DFT results

Formula & Symmetry & Case & Theory & Remark & Formation energy E$_f$ [eV] \\
\hline
monoclinic La$_6$As$_2$P$_3$S & C2/m & neutral vacant As site (Va$_{\mathrm{As}}$), 36-atom cell, from the pure elements & HSE06 & doubtful: it includes the strain energy of another functional's geometry & 3.79 \\